Calculated properties

Sc$_{6}$RuTe$_{2}$ (space group P-62m) | r2SCAN meta-GGA | net magnetic moment μ: 0.00 μ_B/atom
Hf$_{2}$Ta$_{2}$C$_{3}$Cl (space group R3m), no spin | r2SCAN meta-GGA | ρ$_{calc}$: 10.79 g cm⁻³ | cohesive energy of the solid: 7.45 eV atom⁻¹ | D(E$_{F}$): 0.741 per eV per atom
Sr$_{2}$SBr$_{2}$ (space group P-3m1) | r²SCAN+rVV10 | shear modulus of elasticity: 12 GPa | Young's modulus: 31 GPa
TiWB (space group Cmcm), (010)-oriented surface | r2SCAN meta-GGA (remark: on the Ti side of (010), next to Ti) | E$_{FS}$(H$_{2}$O dissociation, adjacent fragments, r²SCAN): -2.90 eV
TlAg$_{3}$Ga$_{20}$S$_{32}$ (space group I-42m) | HSE06 hybrid DFT | net magnetic moment μ: 0.00 μ_B/atom
B2 RhAl, (110)-oriented surface | RPBE | RPBE ΔE$_{ads}$(*O): -0.188 eV
Ga$_{3}$V(NO$_{2}$)$_{4}$(NO$_{3}$)$_{16}$ (space group C2), (20-1)-oriented surface | r²SCAN+rVV10 | surface energy σ: 0.17 J/m^2
LiMgAlSe$_{3}$ (space group Cm), (010)-oriented surface | r2SCAN meta-GGA | ionization potential (IP): 6.33 eV
Be$_{35}$FeSe$_{36}$ (space group P1) | r2SCAN meta-GGA | largest site-resolved magnetic moment: 3.26 μB | net magnetization: 0.00 T | energy by which FM order is favored over the best competing order: -1 meV per magnetic atom
Ag$_{16}$Al$_{15}$AsTe$_{8}$Se$_{24}$ (space group P1), (1-32)-oriented surface | r2SCAN meta-GGA | surface energy σ: 0.35 J/m^2
Ca4Sb3 (space group I-43d) | r²SCAN+rVV10 | volume: 29.9 Å³/atom
YInO$_{3}$ (space group P6$_{3}$cm), (11-20)-oriented surface | r2SCAN meta-GGA | anion-site hydrogen adsorption energy ΔE$_{ads}$: -0.41 eV